DFT results

tetragonal (P42/nmc) ZrO2 with La on 6.25% of the cation sites and compensating vacancies on 1.56% of the O sites (clamped to the polar phase's (001) plane at 0% biaxial strain, in its own lowest orientation, one quasi-random Zr30La2O63 cell) was studied in r²SCAN+rVV10, where its theoretical density equals 6.052 g/cc and its effective polar optical phonon frequency equals 185 cm⁻¹.
the transition state in the aqueous cleavage of the Ta-O bond of TaO(OH)2-OTaO(OH)2 (a cluster model of Ta2O5) by water (3 further explicit waters, in pure water, hydrolysis; at this point: Ta-O breaks) was studied in B3LYP-D4/C-PCM, where its internuclear distance of the scissile Ta–O bond to the leaving group equals 3.244 Å and its absolute value of the imaginary frequency equals 63 cm⁻¹.
Within LAK on r²SCAN geometries, an O atom (bonded to 2 Ga; 3.56 Å from the defect) at interstitial H (charge +1; as a hydroxyl; nearest metals Ga at 2.4 Å, Ga at 2.5 Å, Ga at 2.7 Å, Ga at 3.1 Å and Ga at 3.3 Å) in amorphous Ga2O3 (a-Ga2O3) (remark: such values missed their lab check; a learned potential made the glass; includes a lasting rearrangement of the glass) is found to have a NQCC C_Q for ¹⁷O of -5.57 MHz.
Within DFT-r2SCAN, an O atom (bonded to 1 In, 1 Ga and 1 Zn; 3.01 Å from the defect) at interstitial H (charge -1; as H on metal; nearest metals Ga at 1.6 Å, In at 2.7 Å, Ga at 2.7 Å, Ga at 2.9 Å and Zn at 2.9 Å) in amorphous InGaZnO4 of low density (5.24 g/cm³) (remark: not checked against measurements; a learned potential made the glass; usually not the lowest form at this charge; without the cell's charged background, about 0.2 eV higher per unit of positive charge; with the core hole its sign may differ) is found to have an O 1s binding energy shift without final-state effects, relative to the O average in the defect-free film of -0.18 eV and an O 1s binding energy shift without final-state effects, relative to the same atom in the absence of the defect of -0.06 eV.
Within DFT-r2SCAN, an O atom (bonded to 2 In and 2 Ga; 3.54 Å from the defect) at an O vacancy (charge 0; the missing O was bonded to 3 In and 1 Ga; nearest metals Ga at 1.8 Å, In at 1.8 Å, In at 2.2 Å, In at 2.5 Å and Ga at 3.3 Å) in In-Ga-O in the amorphous phase (In:Ga at. ratio 1:1) (remark: not checked against measurements; a learned potential made the glass; with the core hole its sign may differ) is found to have an O 1s binding energy shift without final-state effects, relative to the O average in the defect-free film of 0.27 eV and an O 1s binding energy shift without final-state effects, relative to the same atom in the absence of the defect of 0.09 eV.
Within r²SCAN + transition-state theory with r²SCAN vibrations, an adatom of calcium on the Ca-terminated (010) facet of CaSi in the CrB structure (unreconstructed, termination with the lowest surface energy) (remark: this method missed its lab check on pure metals' adatoms; uses lower magnetic states in which it wasn't relaxed) is found to have a log10 of the [001]-direction defect diffusion coefficient in cm²/s at 300 °C of -6.1, a log10 of the surface diffusion coefficient for mass transport times layer thickness, δD_s in cm³/s, at 100 °C along [001] for the stoichiometric crystal of -36.4, a log10 of the surface diffusion coefficient for mass transport times layer thickness, δD_s in cm³/s, at 300 °C along [001] for the stoichiometric crystal of -27.0 and a log10 of the surface diffusion coefficient for mass transport times layer thickness, δD_s in cm³/s, at 400 °C along [001] for the stoichiometric crystal of -24.3.
Within rev-vdW-DF2, an interstitial nitrogen impurity just beneath the (10-10) face of ruthenium (1.4 N nm⁻², minimum-energy site for 2.15 Å ≤ depth ≤ 4.3 Å) is found to have a z(N) − z(top atoms of clean surface) of -3.76 Å, a N–Ru NN distance of 1.99 Å and a QTAIM charge of N of -1.03 e.
the oxidation of Si(GeH3)2(OH)–GeH3 (SiGe model cluster) at the Si–Ge bond by CH3COOOH(aq) (stepwise oxidation mechanism, 3 additional explicit waters, etchant concentration 1 mol/L) was studied in r²SCAN-D4/SMD//B3LYP-D4 (remark: this method missed its lab check), where its Gibbs free energy of the reactant complex relative to the separated reactants at 25 °C equals 17.7 kJ/mol, its Gibbs free energy of the first transition state (Si-O bond formation and 2 H transfers) relative to the separated reactants at 25 °C equals 66.8 kJ/mol, its ΔG_IM relative to the sum of the isolated reactants (adduct intermediate, T = 25 °C) equals 56.6 kJ/mol, its free energy of the second transition state (formation of the Ge-O bond with cleavage of the Si-Ge and O-O bonds) with respect to the isolated reactants at 25 °C equals 48.8 kJ/mol and its ΔG_PC relative to isolated reactants (T = 25 °C) equals -422.9 kJ/mol.
gaseous Al(iPr)2 (name: diisopropylaluminium) was studied in binary-encounter-Bethe (BEB) theory on Hartree-Fock orbitals with an ωB97M-V threshold (remark: not checked against measurements), where its total ionization cross section at an incident electron energy of 50 eV equals 19.4 Å², its total ionization cross section at an incident electron energy of 70 eV equals 20.1 Å², its total ionization cross section at an incident electron energy of 100 eV equals 19.3 Å², its total ionization cross section at an incident electron energy of 200 eV equals 14.9 Å², its total ionization cross section at an incident electron energy of 500 eV equals 8.54 Å² and its total ionization cross section at an incident electron energy of 1000 eV equals 5.13 Å².
Within ωB97M-V/SMD//B3LYP-D4 with 12 explicit outer waters plus a DLPNO-CCSD(T) correction found without them, the aqueous equilibrium [Ga(H2O)6]³⁺ + CH5N ⇌ [Ga(CH5N)(H2O)5]³⁺ + H2O (ligand, in any protonation state: methylamine) (remark: the same calculation in ωB97M-V/SMD missed its lab check; the method's mean absolute error on like measurements is 2.3 log units) is found to have a lg K for complex formation at 25 °C of 7.7.
The reaction Si-O + H2O → Si-OH + H-O of one molecule with one Si-O bond in densified amorphous SiO2 (at the bond with the lowest transition state found) was studied in PBE0-D3(BJ) on r²SCAN+rVV10 geometries (remark: barely checked against measurements; the glass is a bond-switching model; probably about 0.2 eV too low, to judge by coupled cluster on molecules), where its E_a (from the molecule's lowest state next to the bond) equals 0.52 eV.
Within r²SCAN+rVV10, the reaction N-H* + MoO2Cl2 → N-MoO2Cl* + HCl at a full inhibitor layer of acetylacetone (enol) (bound by Hacac + NH2* → C5H7O2* + NH3; 3.4 per nm²), less one molecule per cell, on a-Si3N4 surface bearing 4.3 NH2 groups and 4.3 NH groups per nm² (simulation cell cross-section 1.16 nm²) (remark: one patch of a glass that a learned potential made; the slab has a lower form) is found to have a reacting Mo-N distance at the transition state of 2.08 Å, a reacting N-H distance at the transition state of 1.38 Å, a reacting Mo-Cl distance at the transition state of 3.74 Å and a reacting H-Cl distance at the transition state of 1.49 Å.